First-principles data

hexagonal B1 C1 In1 (P-6m2, no. 187) was studied in AM05, where its calculated energy gap equals 0.00 eV.
Within PBEsol, HgZnPI (Pmm2) (+2% biaxial strain in the (001) plane, other dimensions held) is found to have a calculated energy gap of 1.10 eV.
Within r²SCAN, Mg2PtGa (F-43m) (on the lattice of Li2PtGa) is found to have a calculated energy gap of 0.00 eV.
Within GW (G₀W₀@PBE), orthorhombic ordered In0.5Al0.5P0.5Sb0.5 (Pmm2, no. 25) is found to have a calculated energy gap of 0.67 eV.